First-principles data

| Crystal | Space group | Method | Formation energy per atom [eV atom⁻¹] |
|---|---|---|---|
| MgAl<sub>6</sub>Nb<sub>6</sub>O<sub>18</sub> (magnesium aluminum niobium oxide) | R-3, rhombohedral | r²SCAN | -2.92 |